Simulation summary

## rhombohedral VFeF6 (R-3, no. 148), biaxially strained by -1% in the (0001) plane
GGA-PBEsol results
unit cell dimension a: 5.292 Å
c: 13.33 Å
density: 3.401 g/cc
mean nearest-neighbour (NN) spacing: 1.883 Å
min. F–1NN distance: 1.871 Å
longest F bond length in the first coordination shell: 1.970 Å

## monoclinic SrAgO2 (C2/m, no. 12)
r²SCAN results
unit cell dimension a: 7.231 Å
b-axis length: 9.510 Å
c: 3.586 Å
density: 6.127 g/cc
mean nearest-neighbour (NN) spacing: 2.172 Å
lattice angle β of the conventional cell: 90.76 deg

## MgSiO3 post-perovskite (Cmcm)
HSE results
unit cell dimension a: 2.679 Å
b-axis length: 9.085 Å
c: 6.646 Å
density: 4.122 g/cc
mean nearest-neighbour (NN) spacing: 1.839 Å
experiment: MgSiO3 (phase not stated): density 3.192 g/cm³ (298 K)

## cubic HfZrTa4 (F-43m, no. 216)
r²SCAN results
unit cell dimension a: 7.830 Å
density: 13.74 g/cc
mean nearest-neighbour (NN) spacing: 2.927 Å

## orthorhombic Sc2Se3 (Immm, no. 71)
r²SCAN results
unit cell dimension a: 3.830 Å
b-axis length: 5.396 Å
c: 11.90 Å
density: 4.414 g/cc
mean nearest-neighbour (NN) spacing: 2.691 Å
min. Sc–1NN distance: 2.687 Å
experiment: Sc2Se3 (Sc2S3 type, orthorhombic, Fddd): density 4.55 g/cm³ (298 K)

## rhombohedral In2Ga3NAs4 (R3m, no. 160), biaxially strained by +3% in the (0001) plane
r²SCAN results
unit cell dimension a: 4.095 Å
c: 48.15 Å
density: 5.362 g/cc
mean nearest-neighbour (NN) spacing: 2.363 Å
min. In–1NN distance: 2.423 Å
longest In bond length in the first coordination shell: 2.651 Å

## orthorhombic Li2CdGeSe2Te2 (Fmm2, no. 42), biaxially strained by -1% in the (010) plane
HSE results
unit cell dimension a: 8.314 Å
b-axis length: 8.773 Å
c: 11.98 Å
density: 4.652 g/cc
mean nearest-neighbour (NN) spacing: 2.506 Å
min. Cd–1NN distance: 2.714 Å

## trigonal YSc3In2N6 (P3m1, no. 156)
GGA-PBEsol results
unit cell dimension a: 3.259 Å
c: 15.82 Å
density: 6.133 g/cc
mean nearest-neighbour (NN) spacing: 2.282 Å

## orthorhombic W4Mo (Fmmm, no. 69), [010] axis strained uniaxially by +0.8%
r²SCAN results
unit cell dimension a: 3.157 Å
b-axis length: 4.516 Å
c: 22.32 Å
density: 17.35 g/cc
mean nearest-neighbour (NN) spacing: 2.732 Å
min. Mo–1NN distance: 2.730 Å

## orthorhombic Ag2HgGeSe2Te2 (Fmm2, no. 42)
r²SCAN results
unit cell dimension a: 8.640 Å
b-axis length: 8.863 Å
c: 12.30 Å
density: 6.361 g/cc
mean nearest-neighbour (NN) spacing: 2.562 Å
min. Se–1NN distance: 2.402 Å

## orthorhombic Ag2GeSTe2 (Cmc2_1, no. 36)
r²SCAN results
unit cell dimension a: 13.21 Å
b-axis length: 7.401 Å
c: 6.863 Å
density: 5.698 g/cc
mean nearest-neighbour (NN) spacing: 2.471 Å

## tetragonal KLiO (P4/nmm, no. 129)
GGA-PBEsol results
unit cell dimension a: 3.531 Å
c: 6.179 Å
density: 2.675 g/cc
mean nearest-neighbour (NN) spacing: 2.263 Å